First-principles data

PET-OMat-S (machine-learned potential) gives YScAlIn3Te6 (C2) (C2 order with 53% unlike pairs) an energy relative to the C2 order with 40% unlike pairs of 46.78 meV/atom.